Calculations on an O atom (bonded to 2 In and 1 Ga; 3.54 Å from the defect) at an O vacancy holding two H (charge +2; as one H on metal and a hydroxyl; the missing O was bonded to 2 Ga and 2 Zn; nearest metals Ga at 1.8 Å, Ga at 1.9 Å, Zn at 2.6 Å, Zn at 3.4 Å and Zn at 3.6 Å) in a-InGaZnO<sub>4</sub> at a low density of 5.24 g/cm³ with r2SCAN meta-GGA (remark: such values missed their lab check; a learned potential made the glass; includes a lasting rearrangement of the glass) yield a quadrupole coupling C_Q of ¹⁷O of 5.67 MHz and a field-gradient asymmetry η of 0.28.
With DFT (PBEsol), we obtain for the band of the rock of SbH2 bonded to Si (one mode per cell) at the reacting site after the step SbH3(g) → SbH2* + H* (at the two atoms of one dimer (bare Si and bare Si)) on clean Si(001)-2×1 (2.4 nm² cell) (remark: not checked against measurements; the product may have lower forms) an infrared intensity (per cell, field normal to the surface) of 6.7 km/mol.
With harmonic transition-state theory on optB88-vdW//rev-vdW-DF2, we obtain for Al(CH<sub>3</sub>)<sub>2</sub>_ads + RuOF<sub>4</sub>_ads → Al(CH<sub>3</sub>)<sub>2</sub>F_ads + RuOF<sub>3</sub>_ads over Ru(0001) (remark: the same calculation in rev-vdW-DF2 missed its lab check on barriers; no saddle, as the path falls straight to the products; a reactant or product has no intact minimum; further bonds break past the saddle) a log10 of the forward rate constant in s⁻¹ (200 °C, per site at unit coverages) of 13.0, a log10 of the forward rate constant in s⁻¹ (300 °C, per site at unit coverages) of 13.1 and a log10 of the forward rate constant in s⁻¹ (400 °C, per site at unit coverages) of 13.1.
Calculations on the gas-phase reaction Fe(OAc)2 → Fe(OAc) + OAc with a collision-limit estimate on PBE0-D3(BJ) (remark: not checked against measurements; the functionals disagree widely; a ground state's spin is unsure) yield a log10 of an upper bound on the high-pressure rate constant in s⁻¹ (200 °C) of -30.9, a log10 of an upper bound on the high-pressure rate constant in s⁻¹ (300 °C) of -22.1 and a log10 of an upper bound on the high-pressure rate constant in s⁻¹ (400 °C) of -15.9.
Calculations on an O atom (bonded to 2 Ga at 1.83 to 1.91 Å and 1 Zn at 2.08 Å; 1.0 Å into the amorphous InGaZnO4 from the interface) in a stack of non-crystalline Al<sub>2</sub>O<sub>3</sub> layer over a non-crystalline InGaZnO<sub>4</sub> underlayer with r2SCAN ΔSCF on HSE06 geometries (remark: atoms' shifts narrowly missed their lab check; one small model of the interface) yield a core-level O 1s binding-energy shift (relative to the mean line inside the amorphous InGaZnO4) of 0.40 eV.
Calculations on the reaction Cl* + H* → HCl(g) (recombinative desorption) at neighbouring atoms of two dimers in one row (Ge-Cl and Ge-H) on otherwise clean Si(001)-2×1, with its top two layers of Ge (A = 2.36 nm² per surface cell) with transition-state theory on rev-vdW-DF2//r2SCAN+rVV10 (remark: r2SCAN+rVV10 missed its lab check on barriers; a state with two lone dangling bonds may have a lower, spin-polarized form; the products lie above the transition state) yield a log10 of the rate constant of crossing the barrier in s⁻¹ (400 °C) of 5.2, a log10 of the rate constant of crossing the barrier in s⁻¹ (600 °C) of 7.0, a log10 of the rate constant of crossing the barrier in s⁻¹ (800 °C) of 8.1 and a log10 of the rate constant of crossing the barrier in s⁻¹ (1000 °C) of 8.8.
Calculations on brookite TiO<sub>2</sub>(001) (Pbca, free-standing slab, 6 cation layers) (planes indexed in a 9.2 × 5.4 × 5.1 Å lattice, strained by +2% along both in-plane axes, bare surfaces) with PBEsol on r2SCAN+rVV10 geometries (remark: not checked against measurements; these methods wrongly put other TiO2 phases below rutile) yield an energy relative to the bulk rutile (P42/mnm) phase without strain of 233.5 meV per cation and an energy of the equally strained crystal that it was cut from relative to the bulk rutile (P42/mnm) phase without strain of -18.9 meV per cation.
Calculations on the gas-phase abstraction Cu(acac)2 + CH3 → Cu(CH3C(O)CHC(CH2)O)(acac) + CH4 (acac: acetylacetonate) with ωB97X-D3(BJ) yield an activation entropy at 298 K and 1 bar (from separated reactants, triplet path) of -120.7 J/(mol K) and a zero-point contribution to the activation enthalpy (from separated reactants, triplet path) of -2.4 kJ/mol.
With HSE06 hybrid DFT, we obtain for N on O's site next to interstitial F in monoclinic HfO2 (space group P21/c) (charge -1, spin 1/2, on the O site with 3 Hf at a mean 2.08 Å, about C1 symmetry, nucleus: N with 3 Hf at 2.10 to 2.15 Å and 1 F at 2.15 Å, part of the defect and with the most spin) (remark: this charge is never the stable one) an isotropic ¹⁴N hyperfine coupling a of 26.5 MHz, an axial ¹⁴N hyperfine coupling b (A∥ = a + 2b) of 37.6 MHz, a quadrupole coupling eQVzz/h of ¹⁴N of 5.40 MHz, a field-gradient asymmetry η of 0.07, a net spin on the atom (in its Voronoi cell) of 0.797 electrons and a net s spin on the atom (in its PAW sphere) of 0.020 electrons.
Calculations on the aqueous cleavage of the Si-N bond of Si(OSi(OH)3)(OH)2-NHSiH3 (a cluster model of nitride with silica on it) by OH⁻ (associative pathway, 3 additional explicit waters, etchant concentration 1 mol/L) with LC-ωPBE-D3(BJ)/SMD//B3LYP-D4 (remark: this method missed its lab check; ωB97M-V's Si-N barriers are far below those from measured etch rates) yield a Gibbs energy barrier at 25 °C (largest rise from the reactants or any minimum reached first) of 59.4 kJ/mol and a log10 of the Eyring rate per bond in s⁻¹ (25 °C, 1 mol/L of etchant) of 2.4.
Calculations on the aqueous conversion of [La(OH)(H2O)7]²⁺ (dodecahedral, singlet) to [La(OH)(H2O)6]²⁺ (pentagonal bipyramidal, singlet) (reaction balanced with liquid water) with PBE0-D3(BJ)/SMD//B3LYP-D4 with no outer waters (remark: not checked against measurements) yield a standard Gibbs energy change at 25 °C of 0.4 kJ/mol.
With LAK on r2SCAN geometries, we obtain for an O atom (bonded to 1 In and 2 Zn; 2.86 Å from the defect) at an O vacancy holding two H (charge 0; as two H on metals; the missing O was bonded to 3 In; nearest metals In at 2.0 Å, In at 2.2 Å, In at 2.3 Å, Ga at 3.0 Å and Zn at 3.1 Å) in amorphous In-Ga-Zn oxide (In:Ga:Zn = 4:2:3) (remark: such values missed their lab check; a learned potential made the glass) a quadrupole coupling C_Q of ¹⁷O of 4.05 MHz.